Calculations on BaCaAs (I4/mmm) with r²SCAN+rVV10 yield a shear modulus of 25.0 GPa, a Young's modulus of 60.7 GPa, a Poisson ratio of 0.21, a density of 4.36 g/cm³, a hydrostatic bulk modulus of 35.0 GPa and a universal anisotropy index of 0.60.
With r²SCAN, we obtain for Ca3La2Ir2 (C2/m) a shear modulus of 19.4 GPa, a Young's modulus of 49.5 GPa, a Poisson ratio of 0.27, a density of 6.19 g/cm³, a hydrostatic bulk modulus of 34.8 GPa and a universal anisotropy index of 0.32.